La₂LuAlO₆ (space group P2₁/c, monoclinic) was studied in r2SCAN meta-GGA, where its mean atomic volume equals 12.8 Å3/atom.
Pt₃Ag₂Cu (space group P3̄m1, trigonal) was studied in HISS, where its mean atomic volume equals 15.2 Å3/atom.
Ga₃PAs₂ (space group I4̄m2, tetragonal) was studied in DFT-LDA, where its mean atomic volume equals 21.5 Å3/atom.
Within PET-OMAD-S+D3(BJ) (machine-learned potential), CdMg₄S₂Te₃ (space group Cm, monoclinic) is found to have a mean atomic volume of 27.7 Å3/atom.
NaSc₂BiO₆ (space group R3, rhombohedral) (at 4 GPa) was studied in revPBE0+SOC, where its mean atomic volume equals 12.5 Å3/atom.
Within HSE06 hybrid DFT, Sn₅Si (space group P6̄2m, hexagonal) is found to have a mean atomic volume of 25.0 Å3/atom.
LuSc₃S₄F₄ (space group I4mm, tetragonal) was studied in HSE06 hybrid DFT, where its mean atomic volume equals 14.1 Å3/atom.
Within HSE12, ScPt₂Ga (space group P4/mmm, tetragonal) is found to have a mean atomic volume of 16.2 Å3/atom.
CaCoCu2 (space group R3m) was studied in DFT (PBEsol), where its mean atomic volume equals 17.2 Å3/atom.
Zr₃FeO (space group Pm3̄m, cubic) was studied in PET-OMat-S (machine-learned potential) (remark: not the ground state), where its mean atomic volume equals 17.8 Å3/atom.
Ta₂W₂Ti (space group I4mm, tetragonal) was studied in HSE12s, where its mean atomic volume equals 16.8 Å3/atom.
Within r2SCAN meta-GGA, NiPd4Bi (space group C2/m) is found to have a mean atomic volume of 15.7 Å3/atom.